Computed values

| Compound | Space group | System | Method | Remark | Result | lab value |
|---|---|---|---|---|---|---|
| W₄S₅Se₃ | Pm | Pm ordered phase, 40% dissimilar pairs | PBEsol | doubtful: it includes the strain energy of another functional's geometry | energy relative to the Pm order with 45% unlike pairs 2.241 meV/atom | - |
| YNbO₄ | Cmmm | - | HSE06@PBE | - | computed band gap 4.3 eV | YNbO4 (C2/c): optical gap 4.3 eV (luminescence excitation spectrum) |
| WS3 | Pm-3m | - | r2SCAN | doubtful | lowest optical phonon at the zone centre (negative if imaginary) -63.62 cm⁻¹ | - |
| CaAuAs | P6₃/mmc | under biaxial strain of +2% in the (101̄0) plane, other dimensions fixed | PBEsol | - | mean distance to the nearest neighbour 2.774 Å; shortest distance from Au to its first shell of neighbours 2.554 Å; longest distance from Au to its first shell of neighbours 2.560 Å | - |
| InGa₃Al₂N₆ | Cm | +1.5% (001) biaxial strain | SevenNet-0 (machine-learned potential) | - | volume 12 Å³/atom | - |
| HfZr₃O₈ | P4̄m2 | ε_[001] = -3%, uniaxial | GW (G₀W₀@PBE) | - | computed smallest direct gap 5.424 eV | - |
| Mn₂CoNiSb₂ | R3m | under 12 GPa pressure | PBEsol | - | density of states within about 0.2 eV of the Fermi level 0.315 states/eV per atom; spin polarisation near the Fermi level 99.97 %; largest spin moment on one atom 3.271 μB | - |
| NaLi₂Te₃ | P6̄2m | - | LDA | - | volume 26 Å³/atom | - |